Simulation summary

compound & space group & method & result \\
\hline
orthorhombic Ta$_3$Al$_5$ & Cmmm, no. 65 & r2SCAN & bulk modulus 152 GPa \\
Ti4Nb3Pd & Pmmm & r2SCAN & bulk modulus 134 GPa \\
Ni5Pd12Pt & C2/m & r2SCAN & magnetization M 0.5 μB per atom \\
tetragonal La$_2$ZnGa$_{10}$ & I4/mmm, no. 139 & r2SCAN & E$_f$ -0.4 eV per atom \\
Zr2Cu3AuAl2 & P3m1 & r2SCAN & E$_f$ -0.5 eV per atom \\
orthorhombic CaCu$_5$Al$_2$ & Immm, no. 71 & r2SCAN & ħω_p 6.28 eV; square root of the mean-square Fermi velocity 8.01 ×10⁵ m/s; product of resistivity and mean free path 10.4 ×10⁻¹⁶ Ω m²; smallest principal plasma frequency 5.48 eV; maximum Drude plasma frequency 6.69 eV; ρλ along the most favorable axis 8.93 ×10⁻¹⁶ Ω m² \\
monoclinic La$_2$RuAu & P2/m, no. 10 & r2SCAN & resistivity × MFP, worst axis 22.6 ×10⁻¹⁶ Ω m² \\
tetragonal ordered Ba$_{0.5}$Sr$_{0.5}$S & P4/mmm, no. 123 & r2SCAN+rVV10 & m$_e$* 0.44 m0 \\
hexagonal La$_4$MnOS$_6$ & P6$_3$mc, no. 186 & r2SCAN & electron effective mass in the ab plane 5.9 m0; electron m* (∥ c) 1.7 m0 \\
rhombohedral Y$_4$IrPd$_2$ & R$\bar{3}$m, no. 166 & r2SCAN & E$_f$ -0.8 eV per atom \\
monoclinic PbFeBr$_5$ & C2/c, no. 15 & r2SCAN+U+rVV10 shifted to the HSE06 gap & static index of refraction (electronic only) 2.09; high-frequency dielectric constant 4.38; index of refraction at 589 nm 2.29; long-wavelength refractive-index anisotropy 0.120; Δn(589 nm) 0.140; direct absorption edge (α = 1 μm⁻¹) 1.77 eV \\
orthorhombic Ba$_2$AuSe & Pmmn, no. 59 & r2SCAN+rVV10 & elastic constant C$_{44}$ 11.8 GPa; elastic constant C$_{55}$ 24.9 GPa; elastic constant C$_{66}$ 10.5 GPa \\
monoclinic CuMn$_2$F$_9$ & C2/m, no. 12 & r2SCAN+U & ⟨q$_{Bader}$⟩(Cu) 1.55 e; ⟨q$_{Bader}$⟩(Mn) 2.20 e; ⟨q$_{Bader}$⟩(F) -0.66 e \\
monoclinic CaMgAu$_2$Sb$_2$ & Pm, no. 6 & r2SCAN & Au 5d electron count per atom (filled states) 9.7; gold 5d band centre (filled states only, Fermi level at zero) -5.83 eV; Sb 5s electron count per atom (filled states) 1.8; antimony 5s band centre (filled states only, Fermi level at zero) -10.22 eV; Sb 5p electron count per atom (filled states) 4.2; antimony 5p band centre (filled states only, Fermi level at zero) -3.60 eV \\
SrCuGaGe2 & I-4m2 & r2SCAN & DOS at the Fermi level 0.18 per eV per atom \\
FeNbO4 & Pnc2 & r2SCAN+U & average QTAIM atomic volume of Fe 7.7 Å^3; average QTAIM atomic volume of Nb 9.1 Å^3; average QTAIM atomic volume of O 12.2 Å^3 \\
tetragonal Y$_2$AgZn$_4$Al$_3$ & P$\bar{4}$m2, no. 115 & r2SCAN & C$_{abs}$/V of a small sphere in water (400–700 nm) 16 μm²/μm³; C$_{abs}$/V of a small sphere in water (700–1350 nm) 6.3 μm²/μm³ \\
Cu$_3$B$_7$O$_{13}$I boracite & - & r2SCAN shifted to the HSE06 gap & α$_{direct}$ at λ = 589 nm 0.00 per μm; maximum theoretical PV efficiency for a 0.5-micrometer-thick absorber (direct absorption only) 10.2 % \\
orthorhombic Sc$_5$TiIn$_2$ & Amm2, no. 38 & r2SCAN & first-neighbor distance r(Sc–Sc) 3.11 Å; distance between the nearest scandium and indium atoms 3.12 Å; distance between the nearest scandium and titanium atoms 3.13 Å \\
monoclinic Ba$_6$PSe$_2$Br$_3$ & C2/m, no. 12 & r2SCAN+rVV10 & volume per atom 36 Å^3/atom \\
orthorhombic La$_4$Al$_3$Si & Pmm2, no. 25 & r2SCAN & magnetization M 0.0 μB per atom \\
Ba2Co2ClF7 & P21/m & r2SCAN+U & Ba 5p electron count per atom (filled states) 6.0; barium 5p band centre (filled states only, valence band top at zero) -10.68 eV; Co 3d electron count per atom (filled states) 7.2; cobalt 3d band centre (filled states only, valence band top at zero) -2.26 eV; Cl 3p electron count per atom (filled states) 5.7; chlorine 3p band centre (filled states only, valence band top at zero) -2.34 eV \\
rhombohedral MgAg$_2$Ga$_2$ & R$\bar{3}$m, no. 166 & r2SCAN & silver 4d density of states at the Fermi energy per eV per silver atom 0.056; gallium 4s density of states at the Fermi energy per eV per gallium atom 0.12; gallium 4p density of states at the Fermi energy per eV per gallium atom 0.39 \\
monoclinic Sr$_2$PdSi$_2$ & C2/m, no. 12 & r2SCAN & 450 nm reflectance 39 %; 550 nm reflectance 44 %; 633 nm reflectance 44 %; 650 nm reflectance 45 % \\
BaSn3Te4 & Cmmm & r2SCAN+rVV10 & band gap pressure coefficient -72.1 meV/GPa; calculated volume deformation potential of the band gap a$_V$ 3.00 eV; calculated volume deformation potential of the minimum direct band gap 2.43 eV; bulk modulus −V(∂P/∂V) 41.7 GPa \\
tetragonal Ag$_2$HgSiS$_4$ & I$\bar{4}$2m, no. 121 & r2SCAN & hole effective mass in the ab plane 0.74 m0 \\
trigonal BaNbAsO$_6$ & P312, no. 149 & r2SCAN & elastic constant C$_{11}$ 223 GPa; elastic constant C$_{12}$ 118 GPa; elastic constant C$_{13}$ 54.7 GPa; elastic constant C$_{33}$ 117 GPa; elastic constant C$_{44}$ 35.6 GPa; elastic constant C$_{15}$ 19.1 GPa \\
monoclinic CuSnAsSe$_3$ & P2$_1$/m, no. 11 & r2SCAN & m*$_e$ (∥ layers) 0.27 m0; m$_e$* (DOS) 0.92 m0; effective DOS N$_c$ (T = 300 K) 2.2e+19 cm^-3; energy separation between the two lowest conduction bands 0.41 eV; effective mass (holes) 0.36 m0; in-plane m$_h$* 0.30 m0 \\
trigonal K$_2$PtAs$_2$Se$_6$ & P$\bar{3}$, no. 147 & r2SCAN+rVV10 & distance between the nearest arsenic and selenium atoms 2.41 Å; distance between the nearest platinum and selenium atoms 2.52 Å; distance between the nearest potassium and arsenic atoms 3.29 Å \\
CuAl2(P2O7)2 & P21/c & r2SCAN & distance between the nearest phosphorus and oxygen atoms 1.48 Å; distance between the nearest aluminum and oxygen atoms 1.83 Å; distance between the nearest copper and oxygen atoms 1.92 Å \\
rhombohedral AuSn$_2$Se & R$\bar{3}$m, no. 166 & r2SCAN+rVV10 & electronic density of states N(E$_F$) with SO coupling 0.43 per eV per atom \\
NiIrCu2 & C2/m & r2SCAN & elastic constant C$_{44}$ 126 GPa; elastic constant C$_{55}$ 70.5 GPa; elastic constant C$_{66}$ 64.0 GPa; elastic constant C$_{15}$ 22.7 GPa; elastic constant C$_{25}$ 17.1 GPa; elastic constant C$_{35}$ -55.1 GPa \\